First-principles data

According to PBEsol, NdSbTe (#129) has a net spin moment of 1.03 μB/atom.
At the optB88-vdW level, ZrV2Te6 (C2/m) shows a net spin moment of 0.31 μB/atom.
At the WC level, the MgMnF$_{4}$(110) surface (#15) (film thickness 9.2 Å) shows a net spin moment of 0.83 μB/atom.
According to PBEsol, the PuSbTe(100) surface (#129) (film thickness 4.3 Å) has a net spin moment of 1.67 μB/atom.
At the PBEsol+SOC level, FeCo$_{2}$Pt (#99) shows a net spin moment of 1.57 μB/atom.
According to HSE06, the TiIrCoSi(110) surface (#216) (film thickness 10.4 Å) (remark: not the ground state) has a net spin moment of 0.33 μB/atom.
At the BLYP level, the (100) surface of FeRh2Co (I-4m2) (5.5 Å film) shows a net spin moment of 1.44 μB/atom.
According to PBEsol, Mn2FePtPd8 (Cm) has a net spin moment of 1.10 μB/atom.